transition-state theory on PBEsol with r2SCAN+rVV10's prefactor predicts that a single Ni adatom on monolayer WS2 under 3% of biaxial tension (remark: the same calculation in r2SCAN+rVV10 missed its lab check on barriers) has a hopping rate per path in the easiest direction at 25 °C of 0.0068 s⁻¹, a hopping rate per path in the easiest direction at 100 °C of 6.6 s⁻¹, a hopping rate per path in the easiest direction at 250 °C of 17000 s⁻¹ and a hopping rate per path in the easiest direction at 400 °C of 1.3e+06 s⁻¹.

transition-state theory on r2SCAN+rVV10 with PBEsol's prefactor gives an isolated Al adatom on strained Rh(111) (in-plane εxx = εyy = −1.5%) (remark: not checked against measurements; the slab's magnetism may be an artefact) a hopping rate per path in the easiest direction at 25 °C of 2.1e+09 s⁻¹, a hopping rate per path in the easiest direction at 100 °C of 9.6e+09 s⁻¹, a hopping rate per path in the easiest direction at 250 °C of 5.4e+10 s⁻¹ and a hopping rate per path in the easiest direction at 400 °C of 1.4e+11 s⁻¹.

transition-state theory on RPBE predicts that a single W adatom on Al(111) with 0.25 ML Ag substituted into the top layer (remark: not checked against measurements; the adatom is metastable, as it's lower once it enters or rearranges the surface; functionals disagree on its spin; the added element's arrangement is assumed; the prefactor is assumed, and may be tenfold off) has a hopping rate per path in the easiest direction at 25 °C of 1.8e+07 s⁻¹, a hopping rate per path in the easiest direction at 100 °C of 3e+08 s⁻¹, a hopping rate per path in the easiest direction at 250 °C of 7.7e+09 s⁻¹ and a hopping rate per path in the easiest direction at 400 °C of 5e+10 s⁻¹.

transition-state theory on r2SCAN+rVV10 gives a single Na adatom on Au(100) (remark: this method missed its lab check on barriers) a hopping rate per path in the easiest direction at 25 °C of 1.3e+09 s⁻¹, a hopping rate per path in the easiest direction at 100 °C of 6.2e+09 s⁻¹, a hopping rate per path in the easiest direction at 250 °C of 3.5e+10 s⁻¹ and a hopping rate per path in the easiest direction at 400 °C of 9.2e+10 s⁻¹.

transition-state theory on r2SCAN+rVV10 with PBEsol's prefactor predicts that a Zn adatom on Pd(111) (remark: this method missed its lab check on barriers; the slab's magnetism may be an artefact; only a scale, as the barrier is under 3 kT) has a hopping rate per path in the easiest direction at 250 °C of 1.2e+11 s⁻¹ and a hopping rate per path in the easiest direction at 400 °C of 2.3e+11 s⁻¹.

transition-state theory on RPBE with r2SCAN+rVV10's prefactor gives an isolated Ag adatom on strained Mo(110) (in-plane εxx = εyy = −3%) (remark: not checked against measurements; only a scale, as the barrier is under 3 kT) a hopping rate per path in the easiest direction at 250 °C of 4.1e+10 s⁻¹ and a hopping rate per path in the easiest direction at 400 °C of 7.8e+10 s⁻¹.

transition-state theory on PBEsol with r2SCAN+rVV10's prefactor predicts that an isolated Au adatom on strained Ru(0001) (in-plane εxx = εyy = −1.5%) (remark: not checked against measurements) has a hopping rate per path in the easiest direction at 25 °C of 1.5e+10 s⁻¹ and a hopping rate per path in the easiest direction at 100 °C of 3.5e+10 s⁻¹.

transition-state theory on rev-vdW-DF2 with r2SCAN+rVV10's prefactor gives Bi/Cl/Si(100)-(2×1) (single Bi adatom, one Cl per dimer atom) (remark: the same calculation in r2SCAN+rVV10 missed its lab check on barriers; the adatom is metastable, as it's lower once it enters or rearranges the surface; only a scale, as the barrier is under 3 kT) a hopping rate per path in the easiest direction at 25 °C of 1e+11 s⁻¹, a hopping rate per path in the easiest direction at 100 °C of 1.3e+11 s⁻¹, a hopping rate per path in the easiest direction at 250 °C of 1.8e+11 s⁻¹ and a hopping rate per path in the easiest direction at 400 °C of 2.1e+11 s⁻¹.

transition-state theory on r2SCAN+rVV10 gives a single Au adatom on monolayer h-BN (remark: this method missed its lab check on barriers; the prefactor is assumed, and may be tenfold off) a hopping rate per path in the easiest direction at 25 °C of 1.3e+11 s⁻¹ and a hopping rate per path in the easiest direction at 100 °C of 3.5e+11 s⁻¹.

transition-state theory on RPBE with r2SCAN+rVV10's prefactor gives a single Au adatom on Ir(111) under 1.5% of biaxial tension (remark: not checked against measurements; only a scale, as the barrier is under 3 kT) a hopping rate per path in the easiest direction at 400 °C of 1e+11 s⁻¹.

transition-state theory on PBEsol with r2SCAN+rVV10's prefactor gives a single Ru adatom on Ta(110) with 0.25 ML Ga substituted into the top layer (remark: not checked against measurements; the added element's arrangement is assumed) a hopping rate per path in the easiest direction at 25 °C of 8.3e-09 s⁻¹, a hopping rate per path in the easiest direction at 100 °C of 0.00012 s⁻¹ and a hopping rate per path in the easiest direction at 250 °C of 6.3 s⁻¹.

transition-state theory on r2SCAN+rVV10 with RPBE's prefactor gives a single Pt adatom on Ni(111) under 1.5% of biaxial tension (remark: not checked against measurements; the adatom is metastable, as it's lower once it enters or rearranges the surface; only a scale, as the barrier is under 3 kT) a hopping rate per path in the easiest direction at 250 °C of 1e+11 s⁻¹ and a hopping rate per path in the easiest direction at 400 °C of 1.8e+11 s⁻¹.